First-principles data

rigid-ion Morse (force field) predicts that SrAl2O4 (P21/m) has a Debye temperature from elastic wave velocities of 557.5 K.
MACE-MPA-0 (machine-learned potential) predicts that Sn<sub>2</sub>SeS<sub>3</sub> (#166) (+1.2% (0001) biaxial strain) has a volume of 25.3 A^3/atom.
GAM gives TaSrO<sub>3</sub> (#74) a volume of 13.5 A^3/atom.
PBE0-1/3 predicts that α-SnS (external pressure of 1.5 GPa) has a theoretical band gap E<sub>g</sub> of 2.12 eV. Experimentally, SnS (orthorhombic, Pnma) at ambient pressure has a band gap of 1.08 eV (single crystal, 300 K, indirect, optical absorption).
PET-OMat-S (machine-learned potential) gives LiScNiSi (F-43m) (+1.2% biaxial strain in the (001) plane) a volume of 13.5 A^3/atom.
r2SCAN predicts that Nb4AsP3 (Pmm2) (-1.5% biaxial strain in the (001) plane) (remark: without LO-TO splitting) has a highest-frequency Γ mode without LO–TO splitting of 390 cm-1.
r2SCAN gives PdCoMn<sub>4</sub>Ta<sub>6</sub> (#139) a volume of 14.6 A^3/atom.
r2SCAN gives Ga<sub>3</sub>InSbAs<sub>3</sub> (#6) a maximum zone-centre vibrational frequency of the computational cell of 255.8 cm-1 and an energy of mixing ΔE<sub>mix</sub> (reference states: InGa<sub>3</sub>Sb<sub>4</sub> and InGa<sub>3</sub>As<sub>4</sub>, both in space group Pm) of 4.829 meV per atom.